Calculated properties

Task: estimate the r²SCAN with HSE06 band edges result for the B_O defect in cubic Sc2O3 (remark: the host's gap may be too narrow).
Answer: transition level ε(0/−1) measured from the VBM 4.16 eV, transition level ε(0/−1) measured down from the CBM 1.53 eV, transition level ε(−1/−3) measured from the VBM 5.11 eV and transition level ε(−1/−3) measured down from the CBM 0.58 eV

Q: What does harmonic transition-state theory on RPBE//rev-vdW-DF2 give for splitting of chemisorbed SiF3N(CH3)2 into adsorbed SiF2N(CH3)2 and a fluorine adatom on Si-terminated NbSi2(10-12) (remark: the saddle has no imaginary mode on a rigid slab; the surface itself rearranges; DFT didn't follow the whole path; the reactant is unbound in this method, so this means little)?
A: The log10 of the forward rate coefficient in s⁻¹ at 200 °C is 2.2, the log10 of the forward rate coefficient in s⁻¹ at 300 °C is 3.8 and the log10 of the forward rate coefficient in s⁻¹ at 400 °C is 4.9.

Q: What does r2SCAN give for P substitution for Al at the (101)[010] symmetric tilt GB in CuAl2 (θ phase) (solute on the Al site 3.5 Å away from the interface plane, boundary area of 0.92 nm² per solute atom) (remark: not checked against measurements; a lower structure of the clean boundary exists)?
A: The solute binding energy relative to a substitutional site in bulk CuAl2, negative if bound is -0.08 eV.

Task: estimate the PBEsol on rescaled r²SCAN geometries result for a free-standing 0.99 nm diameter [10-10] nanowire of TaN (P-6m2) (36 atoms per repeat, as Ta18N18, 300 K, current along the wire) (remark: not checked against measurements; very sensitive to the Fermi level).
Answer: ballistic Landauer conductance 1.57 G₀, G_ballistic/A 0.161 ×10¹⁵ S/m², Sharvin conductance per unit area relative to the bulk value 3.47, σ/σ_bulk in the constant relaxation time approximation with τ = τ_bulk 1.82 and majority-spin ballistic conductance fraction G_maj/(G_maj + G_min) 23 %

Task: estimate the ωB97M-V//ωB97X-D3(BJ) result for the gas-phase dissociative electron attachment e⁻ + ZrCl2(OMe)2 → ZrCl(OMe)2 + Cl⁻ (remark: not checked against measurements).
Answer: thermochemical reaction threshold ΔE(0 K) 1.50 eV

Task: estimate the r²SCAN with HSE06 band edges + a hydrogenic model with r²SCAN's band mass result for the Ge_In defect in ordered In0.125Al0.875N (Cm, #8) (chemically ordered alloy, μ − μ_element = -0.1 eV for Ge and 0 eV for In) (remark: not checked against measurements).
Answer: formation energy in the 0 charge state with the Fermi level at the valence band maximum 1.01 eV

Task: estimate the PBEsol ΔSCF on r²SCAN+rVV10 geometries result for a C atom (bonded to H and 2 C, and to Ni of the surface; one of 4 alike) of intact adsorbed CpH on clean NiAl(110) (adsorbed at an areal density of 1.08/nm²) (remark: its lab check passed, but had no case like this).
Answer: Fermi-referenced C 1s XPS binding energy calibrated to a single measured peak 284.35 eV

Q: What does r²SCAN-D4//ωB97X-D3(BJ) give for the appearance of Ir⁺ from gas-phase IrF under electron impact (co-products: F + 2 e⁻) (remark: not checked against measurements; includes a large, rough spin-orbit shift; a ground state's spin is unsure)?
A: The thermochemical reaction threshold ΔE(0 K) is 13.16 eV.